First-principles data

| compound | space group | system | theory | remark | result |
|---|---|---|---|---|---|
| an O dangling bond (backed by two Hf) with added H near the interface of amorphous HfO2 on monolayer MoS2 | - | 1.4 Å into the amorphous HfO2 from interface 2 | r2SCAN+rVV10 | one site in one model; a lower structure may be missing; not checked against measurements | energy released on binding a free H atom, with the defect in charge state 0 both before and after 5.25 eV; E_b relative to an isolated H atom (positive if bound), E_F at the valence-band maximum of monolayer MoS2 5.25 eV; E_bind (free H atom reference, >0 = bound), E_F at midgap of single-layer MoS2 4.45 eV; H binding energy vs. the free atom, positive when bound, E_F at the 1L-MoS2 CBM 3.59 eV |
| α-Al2O3 | R-3c | La on Al's site next to Zr on Al's site, charge +1, atom: O with 2 Al at 1.86 to 1.87 Å, 1 Zr at 2.09 Å and 1 La at 2.54 Å, 2.1 Å from the defect | r2SCAN ΔSCF | such values missed their lab check | E_B(O 1s) − E_B(O 1s, perfect crystal) -0.09 eV; initial-state component of the oxygen 1s XPS chemical shift, referenced to the defect-free host 0.33 eV; final-state contribution to the O 1s core-level shift relative to the perfect crystal -0.42 eV |
| Zn diffusion along the Σ7 (321)[-111] symmetric tilt grain boundary in fcc Rh | - | - | r2SCAN | this method missed its lab check | E_seg relative to the most stable bulk Rh site (negative = bound) -0.14 eV |
| aluminum nitride | - | defect pair of Al-site Ti and Al-site Zr, charge 0, spin 1, about Cs symmetry, nucleus: N with 3 Al at 1.88 to 1.92 Å, 1 Ti at 2.04 Å and 1 Zr at 2.70 Å, 2.04 Å from the atom with the most spin | DD-PBE0 on HSE06 geometries | the ground state is unsure | ¹⁴N isotropic hyperfine coupling constant -2.20 MHz; ¹⁴N anisotropic hyperfine constant b (A∥ = a + 2b) -0.60 MHz; C_Q(¹⁴N) -0.87 MHz; Voronoi spin population of the atom 0.057 electrons |
| the aqueous conversion of [CeF4(OH)(H2O)2]⁻ (pentagonal bipyramidal, singlet) to [CeF4(OH)]⁻ (trigonal bipyramidal, singlet) | - | balanced by liquid water | ωB97M-V/SMD//B3LYP-D4 with no outer waters | not checked against measurements | standard-state Gibbs free energy change (25 °C) -5.4 kJ mol⁻¹ |
| amorphous In-Ga-Zn oxide (In:Ga:Zn = 4:2:3) | - | O atom (bonded to 1 In, 1 Ga and 1 Zn; 3.11 Å from the defect) at an O vacancy holding one H (charge -1; as H on metal; the missing O was bonded to 1 In, 1 Ga and 1 Zn; nearest metals Ga at 1.8 Å, Zn at 2.5 Å, In at 2.6 Å, Zn at 3.0 Å and In at 3.5 Å) | r2SCAN | such values missed their lab check; a learned potential made the glass; it may ionize in a larger cell; metals trap two of the electrons, and in HSE06 such forms are almost never as stable as charge +1 | ¹⁷O NMR quadrupolar coupling parameter C_Q 4.34 MHz; quadrupole asymmetry parameter η 0.53 |
| Zr at the coincidence interface of Ir(111) with O-terminated α-quartz SiO2(0001) | - | one solute atom per 0.83 nm², matched at 13:4 surface cells, rotated by 13.9°, SiO2 strained by -0.4% and -0.4% | r2SCAN | this method missed its lab check; an idealized interface, with no sites tried inside the SiO2; the partner has distorted; may depend strongly on the coverage; the fracture surfaces are metastable; the bare oxygen-rich face may have a lower form | effect of solute on work of separation, per solute atom, Rice-Wang (positive = cohesion-enhancing, negative = embrittling), Ir-side fracture surface carrying the solute 3.42 eV; change in the Griffith work of interfacial separation due to the solute (solute on the Ir fracture surface) 0.66 J m-2 |
| As1 In4 P3 | P-43m | interstitial Pt, atomically ordered alloy | r2SCAN+rVV10 with HSE06 band edges | a lower state may be missing | maximum stable charge state 1 e; q_min (lowest stable charge state) 0.00 e |
| hafnon (hafnium silicate) | - | Hf-site Ni, lowest-energy configuration for each charge state | HSE06 | the supercell may bias an open shell's anisotropy; not checked against measurements | rate of change of formation energy with (001) in-plane biaxial tensile strain at charge 0 56 meV/%; rate of change of the formation energy with uniaxial-stress tensile strain along [100], q = 0, lowest value over orientations -6 meV/%; maximum ∂E_form/∂ε over orientations, uniaxial tension along [100] with lateral relaxation, charge state 0 59 meV/% |
| [Mg(C6H5O2)(H2O)4]⁺(aq) | - | octahedral, singlet, ligand bound by 1 phenolic O and 1 phenolic OH, protonated at coordinated phenolic O; ligand, in any protonation state: catecholate | B3LYP-D4/C-PCM with no outer waters | - | Mg–O_phenolic distance 1.999 Å; bond length from Mg to the ligand's phenolic OH 2.130 Å; min. Mg–water bond length 2.080 Å; length of the longest magnesium–water bond 2.118 Å |
| gaseous NbF4(NEtMe) | - | name: (ethylmethylamido)tetrafluoroniobium | ωB97M-V//ωB97X-D3(BJ) | - | niobium 4d content of the orbital containing the added electron in the relaxed negative ion 75 %; fluorine 2p content of the orbital containing the added electron in the relaxed negative ion 15 %; fraction of the relaxed anion's excess-electron orbital outside the occupied free-atom shells 7 %; root-mean-square radius of the excess electron's orbital at the optimized anion geometry 1.4 Å |
| a shorted capacitor of wurtzite ZnO (0001) between Mo(110) electrodes | - | 8 cation planes thick, bcc Mo strained to fit the film, single domain, planes counted from the interface that the polarization points away from | r2SCAN+rVV10 | not checked against measurements; an interface reacted | LDOS at E_F (cation plane 1) 0.048 per eV per cation; LDOS at E_F (cation plane 2) 0.012 per eV per cation; LDOS at E_F (cation plane 3) 0.015 per eV per cation; LDOS at E_F (cation plane 4) 0.015 per eV per cation; LDOS at E_F (cation plane 5) 0.013 per eV per cation; LDOS at E_F (cation plane 6) 0.0090 per eV per cation |
| silicon-assisted abstraction MoO2F2* + Si* → MoO2F* + SiF* on Mo(110) precovered with 10.7 Si per nm² | - | supercell area of 1.12 nm² | RPBE//rev-vdW-DF2 | the surface itself rearranges; an adsorbed state may be short-lived | E_a relative to separately adsorbed reactants 0.57 eV |
| indium nitride | - | N-site P, uncharged | PBEsol (partly with r2SCAN force constants) + T-matrix | not checked against measurements; the host's gap nearly or wholly closes in this functional | frequency of the lowest phonon-scattering resonance, sharp or broad, determined from scattering phase shifts 2.2 THz |
| polar orthorhombic (Pca21) ZrO2 with Sr on 6.25% of the cation sites and Ta on 12.5% of the cation sites | - | stress-free, one quasi-random Zr26Ta4Sr2O64 cell, single domain, axis 1 the long one and 3 along the polarization as counted from fluorite | PBEsol | not checked against measurements | elastic modulus C44 72 GPa; elastic modulus C55 68 GPa; elastic modulus C66 100 GPa |
| SiH3(NiPr2) on fluorinated anatase-phase TiO2(101) with terminal and bridging F densities of 5.2 and 5.2 nm⁻² | - | intact molecule, surface coverage 0.86 nm^-2 | HSE06-D3//r2SCAN+rVV10 | not checked against measurements; the program warned about an electronic state; the gap nearly closes, so it's sensitive to the cell and method | adsorbate binding energy E_b (more negative = stronger binding) -0.62 eV |